Computed values

## CuSn3O4 in Pmm2, no. 25, 2D sheet, 2 layers
PBE+D3(BJ) results
cleavage energy: 0.5 J m-2

## 2H-TaS2 in P6_3/mmc, no. 194, 2D sheet, 1 layer
PBE+D3(BJ) results
cleavage energy: 0.5 J m-2

## HfNbS4 in P2/m, no. 10, 2D sheet, 1 layer
rev-vdW-DF2 results
cleavage energy: 0.4 J m-2

## In5GaSe4S2 in Cm, no. 8, 2D sheet, 2 layers
rev-vdW-DF2 results
cleavage energy: 0.3 J m-2

## Hf3S4Se2 in C2/m, no. 12, 2D sheet, 2 layers
PET-MAD-S 1.6+D3(BJ) (machine-learned potential) results
cleavage energy: 0.4 J m-2

## SbScSeTe2 in R3m, no. 160, 2D sheet, 1 layer
LDA results
cleavage energy: 0.4 J m-2

## InGaSe2 in Pm, no. 6, 2D sheet, 2 layers
PBE+D3(BJ) results
cleavage energy: 0.3 J m-2

## BiSbTe3 in R3m, no. 160, 2D sheet, 2 layers
PBE+D3(BJ) results
cleavage energy: 0.5 J m-2

## VSe2 in P-3m1, no. 164, 2D sheet, 3 layers
PBE+D3(BJ) results
cleavage energy: 0.6 J m-2

## ScSbSTe2 in R3m, no. 160, 2D sheet, 1 layer
PBE+D3(BJ) results
cleavage energy: 0.7 J m-2

## Bi2SSe2 in R-3m, no. 166, 2D sheet, 1 layer
PBE+D3(BJ) results
cleavage energy: 0.4 J m-2

## CoPd5I2 in I4/mmm, no. 139, 2D sheet, 1 layer
rVV10 results
cleavage energy: 0.5 J m-2

## Sb4S3Se3 in Pmn2_1, no. 31, 2D sheet, 2 layers
r2SCAN+D3(BJ) results
cleavage energy: 0.5 J m-2

## TaSe2 in P6_3/mmc, no. 194, 2D sheet, 3 layers
PBE+D3(BJ) results
cleavage energy: 0.6 J m-2

## HfS3 in P2_1/m, no. 11, 2D sheet, 2 layers
PET-OMAD-S+D3(BJ) (machine-learned potential) results
cleavage energy: 0.6 J m-2

## Bi2ScSbSe2Te4 in Pm, no. 6, 2D sheet, 2 layers
SevenNet-0+D3(BJ) (machine-learned potential) results
cleavage energy: 0.4 J m-2